Computed values

Sc2Al3GaN6 (Cm) was studied in WC (remark: doubtful: it includes the strain energy of another functional's geometry), where its formation energy referenced to the C2/m phases of Sc<sub>5</sub>GaN<sub>6</sub> and Al<sub>5</sub>GaN<sub>6</sub> equals 81.64 meV atom⁻¹.